Simulation summary

r²SCAN0 predicts that Pb2TiSnO6 (space group Pmm2) (+1% biaxial strain in the (010) plane) has a theoretical direct gap E_g,dir of 4.087 eV.
GFN1-xTB (tight binding) gives W₄S₃Se₅ (space group P3m1) (P3m1 ordered phase, 10% dissimilar pairs) a volume of 18.1 Å³ per atom.